* amorphous form of Ga2O3, Ga atom (bonded to 4 O; to 5 O without the defect; 3.14 Å from the defect) at an O vacancy holding two H (charge 0; as two H on metals; the missing O was bonded to 3 Ga; nearest metals Ga at 1.7 Å, Ga at 1.9 Å, Ga at 2.1 Å, Ga at 2.9 Å and Ga at 3.2 Å): r2SCAN meta-GGA (remark: such values missed their lab check; a learned potential made the glass) ⁷¹Ga quadrupolar coupling constant C_Q 21.6 MHz, EFG asymmetry parameter η 0.56
* zirconium-doped wurtzite Al0.75Sc0.25N (6.25% of the cation sites) with 2.08% compensating cation vacancies, (0001) film, ε_xx = ε_yy = +1%, single SQS cell (Al32Sc12Zr3N48): DFT (PBEsol) (remark: the same calculation in r2SCAN+rVV10 missed its lab check) ε_∞,⊥ 5.51, out-of-plane optical dielectric constant (parallel to c) 5.91
* CH2CNC/Ni(111) adsorption system: RPBE//rev-vdW-DF2 (remark: the same calculation in rev-vdW-DF2 missed its lab check) formation energy E_f with respect to gaseous CH4, NH3 and H2 6.20 eV
* argutite (GeO2), As_{Ge}-H_{i} complex, defect charge of 0: r2SCAN meta-GGA net Bader charge of one oxygen atom located 1.2 Å from the centre of the defect -1.29 e, net Bader charge of one oxygen atom located 1.8 Å from the centre of the defect -1.26 e, net Bader charge of one oxygen atom located 2.2 Å from the centre of the defect -1.27 e, net Bader charge of one germanium atom located 2.4 Å from the centre of the defect 2.59 e, net Bader charge of one oxygen atom located 2.5 Å from the centre of the defect -1.26 e, O Bader charge (mean of 2 atoms, 2.6 Å from defect centre) -1.29 e
* clean W(110) single-crystal surface, ordered monolayer of the sulfonic acid C10H5F17O3S (R-SO3H → RSO3* + ½ H2, R = 1H,1H,2H,2H-perfluorodecyl), 3.54 molecules/nm², 1 per cell: rev-vdW-DF2 (remark: this kind of calculation missed its lab check; such tilts were far too large) chain tilt angle from the surface normal 31 degrees
* wurtzite ZnO [P63mc], Sn_{Zn} defect, charge +1, spin 1/2, about C3v symmetry, nucleus: O with 1 Sn at 2.02 Å and 3 Zn at 2.04 Å, 2.02 Å from the atom with the most spin, mean of 4 alike: DD-PBE0 on HSE06 geometries (remark: probably depends on the cell's size) a_iso(¹⁷O) -136 MHz, anisotropic part b of the ¹⁷O hyperfine interaction (A∥ = a_iso + 2b) -9.28 MHz, electric quadrupole interaction constant eQV_zz/h of O-17 -2.74 MHz, Voronoi atomic spin population ρ 0.074 electrons
* decomposition of surface-bound HCOOH to surface-bound CHOH and O on Rh(111) with 6.0 coadsorbed CO per nm², periodic surface cell of 1.01 square nanometres: rev-vdW-DF2 (remark: not checked against measurements) reaction energy for separately adsorbed reactants and products 0.57 eV
* I41/amd TiO2 (anatase) as a freestanding (100) slab 8 cation layers thick, 2×1 slab, 4 NH replacing as many O per surface per 72 Å² cell: r2SCAN+rVV10 (remark: not checked against measurements) layer-averaged bond length for cation layer 1 (layer 1 outermost, both faces averaged) 1.911 Å, layer-averaged bond length for cation layer 2 (layer 1 outermost, both faces averaged) 1.960 Å, layer-averaged bond length for cation layer 3 (layer 1 outermost, both faces averaged) 1.944 Å, layer-averaged bond length for cation layer 4 (layer 1 outermost, both faces averaged) 1.946 Å
* sinoite (Si2N2O), Vac_{O}-H_{i} complex, charge -2, spin 1/2, about C1 symmetry, nucleus: Si with 1 O at 1.64 Å and 3 N at 1.70 to 1.74 Å, 4.66 Å from the atom with the most spin: PBEsol on HSE06 geometries Voronoi atomic spin population ρ 0.016 electrons
* regular O atom (as a self-trapping site) near the interface of amorphous HfO2 on amorphous In3GaZn2O8, 6.2 Å into the amorphous HfO2 from interface 2, at a site bonded to 2 Hf, Fermi level at the VBM of amorphous In3GaZn2O8: HISS (remark: one site in one model; not checked against measurements) formation energy from the neutral site as built, charge +2 -2.98 eV, formation energy from the neutral site as built, charge +1 -1.19 eV, formation energy from the neutral site as built, charge 0 0.00 eV
* Ga-doped wurtzite Al0.67Sc0.33N with Ga on 8.33% of cation sites, (0001) film, ε_xx = ε_yy = 0%, single SQS cell (Al28Sc16Ga4N48): DFT-LDA (remark: not checked against measurements) longitudinal acoustic velocity along c (open circuit) 8.27 km/s
* Be-substituted rocksalt MgO (1 Be_Mg per 16-f.u. cell), (111) film at -1% biaxial strain, space group Cm, pseudocubic axes a ≤ b ≤ c, single domain at 0 K and fixed strain: DFT (PBEsol) (remark: not checked against measurements; r2SCAN+rVV10 missed a lab check of how strain shifts anatase's soft mode; r2SCAN+rVV10 misses the rise in permittivity seen in real (Be,Mg)O films) through-thickness polarization induced by a 1 MV/cm field (polarity with the stronger response) 0.87 μC/cm2, out-of-plane energy storage density at 1 MV/cm (softer polarity) 0.44 J/cm³
* 4H-SiC [P63mc], Mo_{i} defect: G0W0 from r2SCAN + r2SCAN relaxation energies (remark: a lower state may be missing; less sure for a partly filled d or f shell; the host's gap may be too narrow; not converged with the cell's size; not checked against measurements) (2+/+) charge transition level above the VBM 1.05 eV, (+/0) charge transition level above the VBM 2.02 eV
* amorphous form of In2O3, O atom (bonded to 3 In; 3.09 Å from the defect) at an O vacancy (charge 0; the missing O was bonded to 3 In; nearest metals In at 1.9 Å, In at 2.4 Å, In at 3.1 Å, In at 3.7 Å and In at 3.8 Å): HSE06 on r2SCAN geometries (remark: such values missed their lab check; a learned potential made the glass; the structure isn't a minimum in HSE06; it may ionize in a larger cell; includes a lasting rearrangement of the glass) oxygen-17 quadrupolar coupling C_Q -4.76 MHz
* pristine (001) facet of m-HfO2, C atom (in C5H7O2; bonded to O and 2 C; one of 2 alike) of reacted acetylacetone (enol) (split into C5H7O2 (on Hf) and H (on O)), areal coverage of 0.95 per square nanometer: r2SCAN on r2SCAN+rVV10 geometries (remark: the surface is metastable, as it has a lower form; other products may be lower; less sure, as electrons probably drifted into a level that the hole pulls down) final-state Bader charge of C, including the core-hole charge -0.42 e, increase in the adsorbate's Bader electron population with the core hole (an overestimate of the charge transfer) 0.26
* Ru [P63/mmc], P–vacancy complex, equilibrated vacancies, P_PH3 = P_H2 = 1 bar, provided no compound phase forms: r2SCAN meta-GGA (remark: not checked against measurements; beyond the dilute limit, so only a formal value) log10 of the phosphorus solubility (atoms per host atom) at 100 °C -1.7, log10 of the phosphorus solubility (atoms per host atom) at 400 °C 0.0, log10 of the phosphorus solubility (atoms per host atom) at 800 °C 0.9